First-principles data

mBEEF gives AlSe [Pnnm] a calculated VBM–CBM gap of 1.9 eV.
r2SCAN+D3(BJ) gives Ga7As3Sb4 [R3m] (in the unit cell of In7As3Sb4) a calculated VBM–CBM gap of 0.0 eV.
HSE06 predicts that LaYO3 [P2/m] has a calculated VBM–CBM gap of 5.2 eV.
r2SCAN+rVV10 predicts that CdPbTeO6 [P312] (in the unit cell of CdSnTeO6) has a calculated VBM–CBM gap of 1.5 eV.
r2SCAN+SOC gives Rh5Sn [Cmmm] a calculated VBM–CBM gap of 0.0 eV.
HSE06 gives BaLuO6Br [P312] (external pressure of 9 GPa) a calculated VBM–CBM gap of 3.1 eV.
HSE06 predicts that BaCu2InSn [I-4m2] has a calculated VBM–CBM gap of 0.0 eV.
PBEsol+SOC predicts that Pt2RhCu3 [P4/mmm] has a calculated VBM–CBM gap of 0.0 eV.
HISS predicts that cubic BaFeO3 (+1.2% biaxial strain parallel to (111)) has a calculated VBM–CBM gap of 0.0 eV.
PBEsol predicts that CuPdNi2 [P2/m] has a calculated VBM–CBM gap of 0.0 eV.
MS0 predicts that HfZrW2Ge2 [I4mm] has a calculated VBM–CBM gap of 0.0 eV.
HSE06 predicts that Ga2AlPN2 [Imm2] has a calculated VBM–CBM gap of 0.7 eV.
HSE06 gives LiTiNO [Pmmn] a calculated VBM–CBM gap of 2.2 eV.
HSE12s gives Ti2Ge [P4/nmm] a calculated VBM–CBM gap of 0.0 eV.
Experimentally, unstrained MoO3 (Pnma) has a band gap of 2.9 eV. HSE06 gives β′-MoO3 (+2% biaxial strain parallel to (001)) a calculated VBM–CBM gap of 2.4 eV.
HSE06 predicts that Ti2NiAg [P4/mmm] (in the unit cell of Sc2NiAg) has a calculated VBM–CBM gap of 0.0 eV.
HSE06 gives Co2SbAsS2 [P21] (+3% uniaxial strain along [001], other dimensions held) a calculated VBM–CBM gap of 1.4 eV.
HSE06 predicts that Sr2CuN2 [I4/mmm] has a calculated VBM–CBM gap of 0.0 eV.
HISS gives ordered ZrTa0.5Nb0.5Ge [Immm] (-1.5% biaxial strain parallel to (001)) a calculated VBM–CBM gap of 0.0 eV.
DD-RSH-CAM predicts that SrGaH5 [P2_1] has a calculated VBM–CBM gap of 4.8 eV.
PBEsol gives AgGa2BiSe2 [I-4m2] a calculated VBM–CBM gap of 0.0 eV.
HSE06 predicts that La2NiPtZn [Cm] has a calculated VBM–CBM gap of 0.0 eV.
Experimentally, unstrained Ga2O3 (monoclinic, C2/m) has a band gap of 4.9 eV. r2SCAN+D3(BJ)-ATM gives Rh2O3(II)-type Ga2O3 (+2% biaxial strain parallel to (100)) a calculated VBM–CBM gap of 3.0 eV.
r2SCAN gives In6PSb5 [P3m1] a calculated VBM–CBM gap of 0.0 eV.